- strontium gallate [P2_1/c]: DFT-HSE06 calculated Eg^dir 4.93 eV, calculated energy gap including spin-orbit interaction 4.93 eV; vs experiment: SrGa2O4 (phase not stated): optical gap = 4.7 eV (optical absorption)
- C8H18Cl2Cu2S2 [P2_1/c]: r2SCAN+rVV10 calculated Eg^dir 3.47 eV
- C12H16Cl4N2Pd [C2/m]: DFT-HSE06 calculated Eg^dir 3.55 eV, calculated energy gap including spin-orbit interaction 3.43 eV
- CeBr2 [R3m]: DFT-HSE06 calculated Eg^dir 1.50 eV
- Dy2O14S2Te2Zn [P-1]: GW (G₀W₀@r2SCAN) (remark: 4f levels left out) calculated Eg^dir 7.03 eV, Z(VBM) 0.78, Z_CBM 0.83, calculated energy gap including spin-orbit interaction 6.74 eV, calculated spin-orbit-corrected direct band-gap energy 6.98 eV
- ordered Mg0.5Cd0.5Cl2 [C2/m]: DFT-HSE06 calculated Eg^dir 5.52 eV, calculated energy gap including spin-orbit interaction 5.38 eV
- titanium dioxide(H): DFT-HSE06 calculated Eg^dir 4.25 eV, calculated energy gap including spin-orbit interaction 4.21 eV; vs experiment: TiO2 (anatase, I41/amd): smallest direct gap = 3.5 eV, band gap = 3.15 eV
- C28H28CoN2O12 [P-1]: DFT-HSE06 calculated Eg^dir 3.25 eV